We ran DFT (r2SCAN) on interstitial H in amorphous In-Ga-Sn oxide (In:Ga:Sn = 4:1:1) (mean over samples, Fermi level at the conduction band minimum, against ½H2) (remark: a learned potential made the glass; the activation energy is too high, to judge by measurements on In-Ga-Zn oxides) and found that its formation energy of the most stable site plus percolation barrier for migration, charge +1 is -0.29 eV.
When interstitial H in amorphous In-Ga-Zn oxide (In:Ga:Zn = 1:4:1) (174-atom sample no. 6, Fermi level at the conduction band minimum, against ½H2) is calculated with HISS (remark: a learned potential made the glass; the activation energy is too high, to judge by measurements), the formation energy of the most stable site plus percolation barrier for migration, charge +1 is 1.07 eV.
We ran hybrid DFT (HSE06) on interstitial H in amorphous In-Si-O with an In/Si atomic ratio of 14/1 (averaged over samples, EF at the CBM, relative to ½H2) (remark: a learned potential made the glass; the activation energy is too high, to judge by measurements on In-Ga-Zn oxides) and found that its formation energy of the most stable site plus percolation barrier for migration, charge +1 is -0.25 eV.
When hydrogen interstitial (H_i) in a-In-Ga-Zn-O with In:Ga:Zn = 3:2:1 (174-atom cell, configuration 5, Fermi energy at the conduction band edge, ½H2 reference) is calculated with HISS (remark: a learned potential made the glass; the activation energy is too high, to judge by measurements), the formation energy of the most stable site plus percolation barrier for migration, charge +1 is 0.54 eV.